Computed values

Br3CsNi(11-20) surface (#194), 11.1 Å thick layer; r²SCAN; net magnetic moment μ: 0.40 μB per atom
ordered Sc0.875Ga0.125N (#12), neutral gallium antisite on the scandium site (site 2 of 4), 32-atom host supercell, chemical potentials taken from the elemental phases; PBEsol; defect formation energy: 4.11 eV